Calculated properties

Formula; Space group; Case; Theory; Remark; Result; experimental value
fluorite-type CoSi2; Fm-3m; +2.4% biaxial strain in the (001) plane; r²SCAN; -; minimum optical phonon frequency ω_min at the Γ point (imaginary modes negative) 307.1 1/cm; -
HfSiO4; I41/amd; +3% shear strain between [110] and [001]; GGA-PBEsol; -; "minimum optical phonon frequency ω_min at the Γ point (imaginary modes negative) 135.0 1/cm; average ε_∞ 3.971; mean long-wavelength refractive index 1.993"; unstrained HfSiO4 (phase not stated): electronic permittivity 3.8
ordered AlP₀.₅As₀.₅; P4̄m2; under +1.8% shear between [100] and [001]; GGA-PBE; -; "minimum optical phonon frequency ω_min at the Γ point (imaginary modes negative) 121.0 1/cm; average ε_∞ 8.807; mean long-wavelength refractive index 2.968"; -
ScAl₃C₃; P6₃/mmc; +0.75% isotropic strain within the (0001) plane; GGA-PBEsol; -; minimum optical phonon frequency ω_min at the Γ point (imaginary modes negative) 56.26 1/cm; -
Pd₅CoSi₂Ge; Amm2; -; PET-OMat-S (machine-learned potential); -; minimum optical phonon frequency ω_min at the Γ point (imaginary modes negative) 65.33 1/cm; -
Ta2O5; Cmmm; started as Cmmm; DFT-LDA; -; "minimum optical phonon frequency ω_min at the Γ point (imaginary modes negative) 23.80 1/cm; average ε_∞ 5.511"; Ta2O5 (phase not stated): electronic permittivity 4.8
L12 AuCu3; Pm-3m; -; EAM (force field); -; minimum optical phonon frequency ω_min at the Γ point (imaginary modes negative) 122.6 1/cm; -
BaPtIn; P6̄m2; -; GGA-PBE; -; minimum optical phonon frequency ω_min at the Γ point (imaginary modes negative) 47.97 1/cm; -
ordered Mg₀.₅Cd₀.₅Se₀.₇₅Te₀.₂₅; P3m1; +3.6% isotropic strain within the (0001) plane; SevenNet-0+D3(BJ) (machine-learned potential); -; minimum optical phonon frequency ω_min at the Γ point (imaginary modes negative) 29.13 1/cm; -
La₄InSnSi₄; P4/m; -; SevenNet-0 (machine-learned potential); -; minimum optical phonon frequency ω_min at the Γ point (imaginary modes negative) 48.97 1/cm; -
SnSiSb2; R3m; -; PBE+D3(BJ); doubtful: differences from other cells or methods may come from unequal k-meshes, smearings or other settings; minimum optical phonon frequency ω_min at the Γ point (imaginary modes negative) 31.11 1/cm; -
4H-zinc sulfide; P6₃mc; -0.75% isotropic strain within the (0001) plane; PET-OMat-S (machine-learned potential); -; minimum optical phonon frequency ω_min at the Γ point (imaginary modes negative) 56.84 1/cm; -